First-principles data

r2SCAN+SOC gives a neutral In-site vacancy (8-fold site) in In5La9Ru4 (I4/mmm, tetragonal) (relative to the pure elements, supercell of 36 atoms) (remark: doubtful: it includes the strain energy of another functional's geometry) a defect formation energy of 2.3 eV.
DFT-PBEsol predicts that a neutral P-site vacancy in AgEuP (P6_3/mmc, hexagonal) (relative to the pure elements, supercell of 24 atoms) has a defect formation energy of 3.0 eV.
PET-OMAD-S (machine-learned potential) gives a neutral N-site vacancy in AlNNbTi (P-6m2, hexagonal) (relative to the pure elements, supercell of 32 atoms) a defect formation energy of 3.8 eV.
hybrid DFT (HSE06) gives a neutral native Nb interstitial in Nb10Sn7 (P-31m, trigonal) (in the tin-rich limit, using a cell of 34 atoms) (remark: doubtful: it includes the strain energy of another functional's geometry) a defect formation energy of 0.2 eV.
TM predicts that a neutral Mn antisite on the Nb site in IrMn3Nb2 (P6_3/mmc, hexagonal) (relative to the pure elements, supercell of 36 atoms) (remark: doubtful: it includes the strain energy of another functional's geometry) has a defect formation energy of 1.2 eV.
DFT-PBEsol predicts that a neutral Cu vacancy in Ca2Pt3Cu (R-3m) (24-atom cell, from the pure elements) has a defect formation energy of 1.4 eV.
MACE-MPA-0 (machine-learned potential) gives a neutral O interstitial defect in Br6NaRbTe (P312, trigonal) (relative to the pure elements, supercell of 27 atoms) a defect formation energy of -0.1 eV.
DFT-PBEsol predicts that a neutral Sr-site vacancy in Br4RaSr (R-3m, rhombohedral) (relative to the pure elements, supercell of 24 atoms) has a defect formation energy of 8.6 eV.